First-principles data

Q: What does optB88-vdW//r2SCAN+rVV10 give for trimethylindium adsorbed on a full inhibitor layer of aniline (bound by aniline → C6H6N* + ½ H2; 4.5 per nm²) on TiN (100), bare (supercell area of 1.78 nm²) (remark: not checked against measurements)?
A: The molecular adsorption energy (negative if bound) is -0.61 eV.

Task: estimate the transition-state theory on optB88-vdW//r2SCAN+rVV10 result for the reaction O-[C4H12NSi]* + Hf(NMe2)4 → O-Hf(NMe2)3* + [C4H12NSi]NMe2 (Hf(NMe2)4 = tetrakis(dimethylamido)hafnium) at a full inhibitor layer of bis(dimethylamino)dimethylsilane (bound by SiMe2(NMe2)2 + H* → SiC4H12N* + C2H7N; 2.0 per nm²), less one molecule per cell, on amorphous MoO3 with 4.1 OH per nm² (a model of molybdenum's native oxide) (1.46 nm² cell, gas at 10 Pa) (remark: not checked against measurements; a structure isn't fully relaxed; from a constrained structure, not a true saddle; its electronic state is in doubt; may be too low, as electrons probably enter the slab's coarsely sampled conduction band; one patch of a glass that a learned potential made; other bonds change too; the separated products may be too high; with estimated vibrations).
Answer: log10 of the net rate per site in s⁻¹, ignoring competing reactions (150 °C) -10.3, log10 of the net rate per site in s⁻¹, ignoring competing reactions (250 °C) -5.8 and log10 of the net rate per site in s⁻¹, ignoring competing reactions (350 °C) -3.1

Task: estimate the transition-state theory on optB88-vdW//r2SCAN+rVV10 result for the reaction O-H* + Mo(PhEt)2 → O-Mo(PhEt)(PhEt·H)* (Mo(PhEt)2 = bis(ethylbenzene)molybdenum) on amorphous Si₂N₂O (1.7 NH₂/nm², 3.4 OH/nm², 3.4 NH/nm²) (lateral cell area 1.18 nm², under 10 Pa of gas) (remark: r2SCAN+rVV10 missed its lab check on sticking probabilities; a higher saddle may lie on the way; a lower path may exist; an unconfirmed saddle; from a constrained structure, not a true saddle; its edge-sharing tetrahedra may be unusually reactive; one patch of a glass that a learned potential made; the product can fall back, so it assumes a further step that takes 1 s; the slab has a lower form).
Answer: log10 of the net rate per site in s⁻¹, ignoring competing reactions (150 °C) -10.2, log10 of the net rate per site in s⁻¹, ignoring competing reactions (250 °C) -11.1, log10 of the net rate per site in s⁻¹, ignoring competing reactions (350 °C) -11.7 and log10 of the net rate per site in s⁻¹, ignoring competing reactions (450 °C) -12.1

Task: estimate the rev-vdW-DF2//r2SCAN+rVV10 result for the reaction SiH3(nBu) → SiH2(nBu)* + H* (with one of the surface's OH pulled off it and onto the Si in the product's settled form, so that the unit has no bond to the surface; SiH3(nBu) = butylsilane) on a-HfO₂ (6.7 OH/nm²) (supercell area of 1.19 nm²) (remark: not checked against measurements; a product has no bond to the surface, and might desorb; one patch of a glass that a learned potential made).
Answer: reaction energy (from the separated reactants to the adsorbed products, with the surface annealed) -0.12 eV

Task: estimate the r2SCAN+rVV10 result for the reaction Mo(PhEt)2 → Mo(PhEt)* + PhEt (Mo(PhEt)2 = bis(ethylbenzene)molybdenum) on amorphous Si3N4 with 4.3 F and 4.3 NH per nm² (1.16 nm² cell) (remark: this method missed its lab check on barriers; a lower path may exist; a structure isn't fully relaxed; from a constrained structure, not a true saddle; its edge-sharing tetrahedra may be unusually reactive; one patch of a glass that a learned potential made; the slab has a lower form).
Answer: transition-state energy (relative to the separated reactants) 1.02 eV

Q: What does transition-state theory on r2SCAN+rVV10 give for the reaction N-H* + MoO2Cl2 → N-MoO2Cl* + HCl at a full inhibitor layer of butanethiol (bound by BuSH + NH2* → C4H9S* + NH3; 3.4 per nm²), less one molecule per cell, on Si(100)-(2×1) with one Si–NH₂ and one Si–H per dimer and all Si–NH₂ sites along the same edge of the row (lateral cell area 1.18 nm², under 10 Pa of gas) (remark: not checked against measurements; an unconfirmed saddle; with estimated vibrations)?
A: The Arrhenius activation energy of the reaction from the adsorbed state (400 °C) is 1.36 eV, the log10 of the prefactor of the reaction from the adsorbed state in s⁻¹ (400 °C) is 13.2, the log10 of the rate constant of the reaction from the adsorbed state in s⁻¹ (400 °C) is 3.0 and the log10 of the reaction probability per collision (400 °C) is -6.2.

Task: estimate the r2SCAN+rVV10 result for dicarbonyl(methylcyclopentadienyl)(nitrosyl)molybdenum adsorbed on a full inhibitor layer of bis(dimethylamino)dimethylsilane (bound by SiMe2(NMe2)2 + H* → SiC4H12N* + C2H7N; 2.1 per nm²) on a-SiO₂ (4.1 OH/nm²) (supercell area of 1.45 nm²) (remark: one patch of a glass that a learned potential made; the slab has a lower form).
Answer: shortest distance from the molecule's H to the surface's Si 3.08 Å, height of the precursor's Mo above the undisturbed layer's top heavy atom 1.5 Å and net Bader charge of the adsorbed molecule -0.01 e

Q: What does r2SCAN+rVV10 give for the reaction HfCp(NMe2)3 → C11H22HfN3* + H* (by C-H scission; HfCp(NMe2)3 = (cyclopentadienyl)tris(dimethylamido)hafnium) at a full inhibitor layer of thiophene (bound by thiophene → C4H3S* + ½ H2; 4.7 per nm²), less one molecule per cell, on Cu (111), bare (supercell area of 1.48 nm²) (remark: not checked against measurements)?
A: The transition-state energy (relative to the separated reactants) is 0.20 eV, the activation barrier (from the adsorbed state) is 1.04 eV and the shift of the transition-state energy by the inhibitor (inhibited less uninhibited surface, each at its best site) is 0.84 eV.

Q: What does transition-state theory on r2SCAN+rVV10 give for bis(ethylbenzene)molybdenum adsorbed on a full inhibitor layer of aniline (bound by aniline → C6H6N* + ½ H2; 2.7 per nm²) on W (110), bare (lateral cell area 1.48 nm², under 10 Pa of gas) (remark: not checked against measurements; a structure isn't fully relaxed; with estimated vibrations)?
A: The log10 of the equilibrium fractional coverage by the intact molecule, ignoring reactions (250 °C) is -5.9.

Task: estimate the optB88-vdW//r2SCAN+rVV10 result for the reaction Ru(tmm)(CO)3 → C7H5O3Ru* + H* (by C-H scission, on the surface's metal atoms; Ru(tmm)(CO)3 = tricarbonyl(trimethylenemethane)ruthenium) at a full inhibitor layer of (dimethylamino)trimethylsilane (bound by SiMe3(NMe2) → SiC3H9* + C2H6N*; 1.1 per nm²) on (2×2) oxygen-covered Ru(0001) surface (¼ ML in threefold hcp sites) (supercell area of 1.76 nm²) (remark: not checked against measurements; no path to this product was searched; the inhibitors move aside, over an unknown barrier).
Answer: reaction energy (from the separated reactants to the adsorbed products) -1.14 eV

Task: estimate the r2SCAN+rVV10 result for H2 adsorbed on a full inhibitor layer of ethanol (bound by EtOH + OH* → C2H5O* + H2O; 3.4 per nm²) on OH-terminated a-WO₃ (4.1 OH/nm²) as a model for tungsten native oxide (supercell area of 1.46 nm²) (remark: one patch of a glass that a learned potential made).
Answer: change in the cell's dipole moment on adsorption (positive if its positive end points outward) -0.01 e Å, zero-point correction to the adsorption energy 0.05 eV and harmonic entropy of adsorption (250 °C, 1 bar) -71 J/(mol K)

Task: estimate the r2SCAN+rVV10 result for the reaction O-H* + RuO4 → O-RuO3(OH)* on a-InGaZnO₄ (6.9 OH/nm²) (supercell area of 1.16 nm²) (remark: this method missed its lab check on barriers; one patch of a glass that a learned potential made; the slab has a lower form).
Answer: activation barrier (from the adsorbed state) 1.24 eV and transition-state energy (relative to the separated reactants) 0.33 eV

Q: What does transition-state theory on r2SCAN+rVV10 give for the reaction Hf(NMe2)4 → C8H23HfN4* + H* (by C-H scission, on the surface's metal atoms; Hf(NMe2)4 = tetrakis(dimethylamido)hafnium) at a full inhibitor layer of butanethiol (bound by BuSH → C4H9S* + ½ H2; 5.0 per nm²) on O-precovered Mo(110) (θ = 0.5 ML, threefold hollows, 2×1 structure) (lateral cell area 1.82 nm², under 10 Pa of gas) (remark: not checked against measurements; a higher saddle may lie on the way; an unconfirmed saddle; its electronic state is in doubt; with estimated vibrations)?
A: The log10 of the prefactor of the reaction from the adsorbed state in s⁻¹ (250 °C) is 7.8 and the log10 of the rate constant of the reaction from the adsorbed state in s⁻¹ (250 °C) is -30.1.

Task: estimate the transition-state theory on optB88-vdW//r2SCAN+rVV10 result for the reaction O-[C6H11]* + HfCl4 → O-HfCl3* + [C6H11]Cl at a full inhibitor layer of 3-hexyne (bound by hexyne + H* → C6H11*; 2.8 per nm²) on Co native oxide surface model: wurtzite CoO(0001), 5.7 OH/nm², all bridging (lateral cell area 1.40 nm², under 10 Pa of gas) (remark: not checked against measurements; from a constrained structure, not a true saddle; this method nearly closes the oxide's gap; with estimated vibrations).
Answer: log10 of the rate constant of the reaction from the adsorbed state in s⁻¹ (250 °C) -16.3

Q: What does r2SCAN+rVV10 give for the reaction MoOF3* + H2 → MoHOF2* + HF on non-crystalline Al₂O₃ with 7.2 OH nm⁻², on which O-H* + MoOF₄ → O-MoOF₃* + HF has taken place (supercell area of 1.11 nm²) (remark: not checked against measurements; one patch of a glass that a learned potential made; the slab has a lower form)?
A: The reaction energy (from the separated reactants to the adsorbed products) is 1.11 eV, the reaction energy (from the separated reactants to the separated products) is 1.36 eV and the desorption energy of the gaseous product is 0.25 eV.

Task: estimate the rev-vdW-DF2//r2SCAN+rVV10 result for the reaction Hf(NEtMe)4 → C12H31HfN4* + H* (by C-H scission; Hf(NEtMe)4 = tetrakis(ethylmethylamido)hafnium) on non-crystalline RuO₂ skin on Ru(0001) carrying 3.8 OH groups per nm² (native oxide of ruthenium, modelled) (supercell area of 1.57 nm²) (remark: r2SCAN+rVV10 missed its lab check on barriers; a structure isn't fully relaxed; its electronic state is in doubt; one patch of a glass that a learned potential made).
Answer: transition-state energy (relative to the separated reactants) -1.94 eV

Task: estimate the transition-state theory on r2SCAN+rVV10 result for MoCl5 adsorbed on a full inhibitor layer of butanal (bound by butanal → C4H7O* + ½ H2; 6.1 per nm²) on Co (0001), bare (lateral cell area 1.47 nm², under 10 Pa of gas) (remark: not checked against measurements; the adsorbed precursor is ionized, so this holds only at about one per cell; with estimated vibrations).
Answer: log10 of the equilibrium fractional coverage by the intact molecule, ignoring reactions (400 °C) -4.7

Task: estimate the transition-state theory on rev-vdW-DF2//r2SCAN+rVV10 result for the reaction [C4H9S]* + Ru(tmm)(CO)3 → [C4H9S]Ru(tmm)(CO)2* + CO (Ru(tmm)(CO)3 = tricarbonyl(trimethylenemethane)ruthenium) at a full inhibitor layer of butanethiol (bound by BuSH → C4H9S* + H*; 4.4 per nm²) on bare NiSi(010), in the setting Pnma, whose b is the shortest axis (1.13 nm² cell, gas at 10 Pa) (remark: not checked against measurements; the slab has a lower form; with estimated vibrations).
Answer: Arrhenius activation energy of desorption of the gaseous product (250 °C) 0.70 eV and log10 of the rate constant of desorption of the gaseous product in s⁻¹ (250 °C) 9.4

Task: estimate the transition-state theory on rev-vdW-DF2//r2SCAN+rVV10 (no better than guessing on published processes) result for the initial uptake of (tert-butylimido)tris(dimethylamido)tantalum with no inhibitor on bare Cu(111) vs. a-SiO₂ (4.1 OH/nm²) (under 10 Pa of precursor) (remark: this method missed its lab check on sticking probabilities; first steps on ideal surfaces, not a film's selectivity; one patch of a glass that a learned potential made; the limits are for a further step that takes 1 s or no time; the slab has a lower form; this approach missed its lab check on selectivity; uptake on Cu(111) may be too high).
Answer: lower limit of log10 of the uptake rate on Cu(111) over that on SiO2 (150 °C) -2.6, lower limit of log10 of the uptake rate on Cu(111) over that on SiO2 (250 °C) -3.8, upper limit of log10 of the uptake rate on Cu(111) over that on SiO2 (150 °C) -1.0 and upper limit of log10 of the uptake rate on Cu(111) over that on SiO2 (250 °C) -2.5